First-principles data

Calculations on Ge on Si's site next to interstitial Fe in diamond cubic Si in Fd-3m (charge +1, spin 3/2, about Cs symmetry, nucleus: Si with 4 Si at 2.35 to 2.39 Å and 1 Fe at 2.78 Å, 2.78 Å from the atom with the most spin, mean of 2 alike) with DD-PBE0 on HSE06 geometries (remark: the isotropic part lacks core polarization) yield an isotropic ²⁹Si hyperfine coupling a of -4.88 MHz and an axial ²⁹Si hyperfine coupling b (A∥ = a + 2b) of 0.76 MHz.